NaLiNH [Pnma] / r2SCAN / hole mass (along b) 0.76 m_e / hole mass (along c) 2.5 m_e
C15H17N3O2 [P2_1] / r2SCAN+rVV10 / hole mass (along b) 9.7 m_e / hole mass (at 3° from [10−1]) 10 m_e
Mg3ZnBr8 [R-3m] / r2SCAN+rVV10 / hole mass (in the ab plane) 4.5 m_e / hole mass (along c) 1.6 m_e
Ni17O4(AsO6)2(AsO4)4 [P2/m] / r2SCAN+U / hole mass (along b) 4.0 m_e